Simulation summary

| Crystal | Symmetry | Functional | Remark | Result |
|---|---|---|---|---|
| KIn3As2Te2 | P-4m2, #115 | PET-OMat-S (machine-learned potential) | doubtful: the cell is unstable against strain in DFT | c11 52.87 GPa; c12 9.04 GPa; c13 21.31 GPa; c33 49.50 GPa; c44 -19.79 GPa |
| CaPdCu2 | R3m, #160 | PET-OMat-S (machine-learned potential) | - | Hill shear modulus 25.64 GPa; Young's modulus (Voigt–Reuss–Hill average) 66.09 GPa; c11 123.0 GPa; c12 42.91 GPa; c13 19.83 GPa; c33 77.70 GPa |